Calculated properties

| formula | case | method | Ir-C distance in the transition state (breaking bond) [Å] | C-O distance in the transition state (forming bond) [Å] | magnitude of the transition state's imaginary frequency (rigid slab) [cm-1] | net Bader charge on the adsorbate in the transition state [e] | zero-point correction to the forward barrier [eV] |
|---|---|---|---|---|---|---|---|
| reaction Ir(Me-amd)(CO)2* + O* → Ir(Me-amd)(CO)* + CO2* on Ir(111) | Me-amd: N,N'-dimethylacetamidinate | rev-vdW-DF2 | 3.15 | 1.84 | 408 | -0.41 | 0.00 |